DFT results

Formula, Symmetry, Case, Theory, Remark, Result
Pa3Rh3Sb4, I-43d, -, r²SCAN, -, formation energy -0.94 eV per atom
CoO2, Pa-3, -, r²SCAN, -, density 6.41 g/cm³; energy above competing phases 118 meV/atom; cohesive energy 4.47 eV/atom; states at Fermi level 0.08 per eV per atom
Mg2ScAsSe2, P3m1, -, "r²SCAN with independent particles and G0W0's gap, where absorption reaches 1 per μm", "by direct transitions alone, 0.93 eV above the indirect gap", photon energy at which absorption reaches 1 per μm 2.76 eV
Cu7Zn2Al, Cmmm, spin-orbit: if heavy, r²SCAN, -, "phonon-limited resistivity at 300 K along the best direction in r2SCAN, with any correction for spin-orbit coupling 3.86 μΩ cm; ratio of the highest to the lowest resistivity by direction in r2SCAN, with any correction for spin-orbit coupling 1.09; phonon-limited resistivity at 77 K by Ziman's formula in r2SCAN, with any correction for spin-orbit coupling 0.67 μΩ cm; rise of the phonon-limited resistivity with temperature at 300 K in r2SCAN, with any correction for spin-orbit coupling 0.360 % per K; Drude lifetime of the electrons at 300 K in r2SCAN, with any correction for spin-orbit coupling 16.0 fs; plasma energy in r2SCAN, with any correction for spin-orbit coupling 8.68 eV"